First-principles data

| Compound | Space group | Case | Method | Volume per atom [Å3/atom] |
|---|---|---|---|---|
| FeSi-type RuSi | P213 | +0.5% uniaxial strain along [110] | hybrid DFT (HSE06) | 12.9 |